DFT results

1. Ni3In (P63/mmc), temperature: 800: PET-OMat, by classical dynamics mean CLTE, 300 K to 800 K (MD, universal potential) 16.6 ppm/°C